When Ni₃CuSn₃ (space group Cm, monoclinic) is calculated with r2SCAN, the cell length a is 12.10 angstrom, the b is 4.071 angstrom, the c is 4.937 angstrom, the ρ is 8.668 g cm⁻³, the average distance from each atom to its closest neighbor is 2.476 angstrom and the β (conventional cell) is 110.1 degrees.